DFT results

Calculations on SrAg2 (Imma) with r2SCAN yield a density of states within about 0.4 eV of the Fermi energy of 0.359 states/eV per atom.